Crystal & Symmetry & Method & Calculated direct QP gap minus fundamental QP gap (G_0W_0, SOC included) [eV] \\
\hline
tetragonal ScIn3S6 & I41/amd, No. 141 & G₀W₀@r2SCAN (with r2SCAN's spin-orbit coupling added) & 0.09 \\
tetragonal Ba4Zr3O10 & I4/mmm, No. 139 & G₀W₀@r2SCAN (with r2SCAN's spin-orbit coupling added) & 0.21 \\
rhombohedral AlSiP & R3m, No. 160 & G₀W₀@r2SCAN & 0.83 \\